Calculated properties

r²SCAN+rVV10 predicts that Cu3TaSe4 [I-42m] has a D_calc of 6.65 g/cm^3, an E_hull (compound itself excluded from the hull) of 154 meV per atom and an E_coh per atom of 4.36 eV per atom.